Simulation summary

methylated amorphous SiO2 with 2.8 Si-CH3/nm² and 1.4 OH/nm² (model of SiOCH), reaction O-H* + Hf(MeCp)2Me2 → O-Hf(MeCp)2Me* + CH4 (Hf(MeCp)2Me2 = dimethylbis(methylcyclopentadienyl)hafnium), supercell area 1.45 nm², p_gas = 10 Pa | transition-state theory on r2SCAN+rVV10 (remark: this method missed its lab check on sticking probabilities; one patch of a glass that a learned potential made; the slab may have a lower form) | log10 of net reaction events per site per second at 150 °C, disregarding competing reactions 1.7 | log10 of net reaction events per site per second at 250 °C, disregarding competing reactions 0.8 | log10 of net reaction events per site per second at 350 °C, disregarding competing reactions 0.3 | log10 of net reaction events per site per second at 450 °C, disregarding competing reactions -0.1
a-Si3N4 with 4.3 NH2/nm² and 4.3 NH/nm², reaction Mo(CO)6 → MoC6O6(NH2)* (in which the surface's Si-N bond parts, with what it took from the surface in brackets) at a full inhibitor layer of butanoic acid (bound by nPrCOOH + NH2* → C4H7O2* + NH3; 4.3 per nm²), less one molecule per cell,, supercell area 1.16 nm², p_gas = 10 Pa | transition-state theory on HSE06-D3(BJ)//r2SCAN+rVV10 (remark: not checked against measurements; its edge-sharing tetrahedra may be unusually reactive; one patch of a glass that a learned potential made; the slab has a lower form; with estimated vibrations) | log10 of net reaction events per site per second at 150 °C, disregarding competing reactions -15.5 | log10 of net reaction events per site per second at 250 °C, disregarding competing reactions -12.6 | log10 of net reaction events per site per second at 350 °C, disregarding competing reactions -11.0
amorphous HfO2 with 6.7 OH per nm², reaction O-H* + Ru(C6H6)(chd) → O-Ru(chd)(C6H6·H)* (Ru(C6H6)(chd) = (benzene)(1,3-cyclohexadiene)ruthenium), 1.19 nm² cell, gas at 10 Pa | transition-state theory on r2SCAN+rVV10 (remark: this method missed its lab check on sticking probabilities; a lower path may exist; one patch of a glass that a learned potential made; the product can fall back, so it assumes a further step that takes 1 s; with estimated vibrations) | log10 of net reaction events per site per second at 150 °C, disregarding competing reactions -13.4 | log10 of net reaction events per site per second at 250 °C, disregarding competing reactions -13.5 | log10 of net reaction events per site per second at 350 °C, disregarding competing reactions -13.7 | log10 of net reaction events per site per second at 450 °C, disregarding competing reactions -13.9
clean (0001) facet of Ru, reaction Hf(OtBu)4 → Hf(OtBu)3* + OtBu* (Hf(OtBu)4 = tetrakis(tert-butoxo)hafnium) at a full inhibitor layer of pyridine (bound by pyridine → pyridine*; 2.5 per nm²), supercell area 1.57 nm², p_gas = 10 Pa | transition-state theory on optB88-vdW//r2SCAN+rVV10 (remark: not checked against measurements; the inhibitors move aside, over an unknown barrier; the product can fall back, so it assumes a further step that takes 1 s; with estimated vibrations) | log10 of net reaction events per site per second at 150 °C, disregarding competing reactions -19.7 | log10 of net reaction events per site per second at 250 °C, disregarding competing reactions -19.3 | log10 of net reaction events per site per second at 350 °C, disregarding competing reactions -19.0
amorphous Al2O3 with 7.2 OH per nm², reaction [CHO2]* + Mo(CO)6 → [CHO2]Mo(CO)5* + CO at a full inhibitor layer of HCOOH (bound by HCOOH + OH* → CHO2* + H2O; 4.5 per nm²), less one molecule per cell,, 1.11 nm² cell, gas at 10 Pa | transition-state theory on optB88-vdW//r2SCAN+rVV10 (remark: not checked against measurements; an unconfirmed saddle; one patch of a glass that a learned potential made; the slab has a lower form; with estimated vibrations) | log10 of net reaction events per site per second at 150 °C, disregarding competing reactions -7.4 | log10 of net reaction events per site per second at 250 °C, disregarding competing reactions -6.1 | log10 of net reaction events per site per second at 350 °C, disregarding competing reactions -5.1
clean (110) facet of W, reaction Hf(NMe2)4 → Hf(NMe2)3* + NMe2* (Hf(NMe2)4 = tetrakis(dimethylamido)hafnium) at a full inhibitor layer of hexanethiol (bound by HexSH → C6H13S* + ½ H2; 6.1 per nm²), supercell area 1.48 nm², p_gas = 10 Pa | transition-state theory on r2SCAN+rVV10 (remark: not checked against measurements; from a constrained structure, not a true saddle; the final products' energy is unknown; the inhibitors move aside, over an unknown barrier; with estimated vibrations) | log10 of net reaction events per site per second at 150 °C, disregarding competing reactions -151.1 | log10 of net reaction events per site per second at 250 °C, disregarding competing reactions -123.6 | log10 of net reaction events per site per second at 350 °C, disregarding competing reactions -104.9
clean (110) facet of Mo, reaction FC6H4NH2 → C6H5FN* + H* (by C-H scission), supercell area 1.12 nm², p_gas = 10 Pa | transition-state theory on rev-vdW-DF2//r2SCAN+rVV10 (remark: this method missed its lab check on sticking probabilities; assumes that the H is carried off; with estimated vibrations) | log10 of net reaction events per site per second at 150 °C, disregarding competing reactions 4.2 | log10 of net reaction events per site per second at 250 °C, disregarding competing reactions 4.3 | log10 of net reaction events per site per second at 350 °C, disregarding competing reactions 4.3 | log10 of net reaction events per site per second at 450 °C, disregarding competing reactions 4.3